{"compound": "LaYMo2N6", "space_group": "Pm, monoclinic", "method": "PET-OMAD-S (machine-learned potential)", "Hill shear modulus [GPa]": 44.88, "isotropic Young's modulus in the Voigt–Reuss–Hill (VRH) scheme [GPa]": 117.8, "highest zone-center phonon frequency of the computed cell [cm^-1]": 909.1, "YMoN3–LaMoN3 mixing energy (P21/m endmembers as reference) [meV/atom]": 6.748, "Poisson's ratio νH in the Hill approximation": 0.312, "longitudinal acoustic velocity (polycrystalline average) [km s⁻¹]": 5.583}
{"compound": "Ra2CaSeO6", "space_group": "Fm-3m, cubic", "method": "PET-MAD-S 1.6 (machine-learned potential)", "Hill shear modulus [GPa]": 73.61, "isotropic Young's modulus in the Voigt–Reuss–Hill (VRH) scheme [GPa]": 180.9, "stiffness matrix element C11 [GPa]": 209.3, "stiffness matrix element C12 [GPa]": 61.98, "stiffness matrix element C44 [GPa]": 73.56, "Poisson's ratio νH in the Hill approximation": 0.229}